DFT results

Q: What does r²SCAN give for NdCuAl₃ in I4mm?
A: The interband ε2 (0.5 eV) is 41, the interband ε2 (0.75 eV) is 35, the interband ε2 (1 eV) is 30, the interband ε2 (1.25 eV) is 34, the interband ε2 (1.5 eV) is 29 and the interband ε2 (2 eV) is 27.

Task: estimate the r²SCAN+rVV10 shifted to the HSE06 gap result for RbPtH₂Cl₈ in P-1.
Answer: refractive index at 589 nm (at 18° from b) 1.41, refractive index at 589 nm (at 21° from c) 1.99 and refractive index at 589 nm (at 12° from a) 2.59

Q: What does r²SCAN+rVV10 shifted to the HSE06 gap give for C₁₃H₁₈N₄S in P-1?
A: The refractive index at long wavelengths is 1.74, the electronic permittivity is 3.02, the refractive index at 589 nm is 1.77, the birefringence at long wavelengths is 0.184, the birefringence at 589 nm is 0.206 and the Abbe number is 28.

Q: What does r²SCAN+rVV10 give for La₃SnO in Cmmm?
A: The volume is 26.0 Å³/atom.

Q: What does r²SCAN+U give for Mn₃CrO₆ in R-3?
A: The gap slope with pressure is 14.8 meV/GPa, the calculated gap slope with log volume is -2.90 eV, the calculated least direct gap slope with log volume is -2.81 eV, the log moment slope with log volume is 0.27 and the hydrostatic bulk modulus is 196 GPa.

Task: estimate the r²SCAN+rVV10 result for Li₃Y₃USe₈ in R-3m.
Answer: electron density of states mass 7.4 m_e, effective density of conduction states at 300 K 5.1e+20 per cm³, distance to the next conduction band of its spin 0.08 eV, hole mass 14 m_e, hole density of states mass 11 m_e and effective density of valence states at 300 K 8.9e+20 per cm³

Q: What does r²SCAN give for Ti₂CrCoRh₂Al₂ in P-4m2?
A: The elastic constant (C11) is 321 GPa, the elastic constant (C12) is 70.2 GPa, the elastic constant (C13) is 126 GPa, the elastic constant (C33) is 264 GPa, the elastic constant (C44) is 128 GPa and the elastic constant (C66) is 81.6 GPa.

Q: What does r²SCAN give for Ca₂Rh₃PtGe₄ in P-4m2?
A: The bulk modulus is 128 GPa.